Simulation summary

(11-20) β-USi₂ surface, 6.0-Å-thick slab / DFT-LDA / density of states within about 0.2 eV of the Fermi level 2.202 states/eV per atom / spin polarisation near the Fermi level 57.57 % / largest spin moment on one atom 1.632 μB
(11-20) IrCo₃Ni₂ surface (space group P3m1, No. 156), 6.4-Å-thick slab / DFT (r2SCAN) / net moment 1.32 μB per atom
(110) NaCuC₂ surface (space group P4/mmm, No. 123), 7.9-Å-thick slab / PBEsol+D3(BJ) / electron affinity 3.78 eV
V₂Al (space group I4/mmm, No. 139) / DFT (PBEsol) / density of states within about 0.4 eV of the Fermi level 1.012 states/eV per atom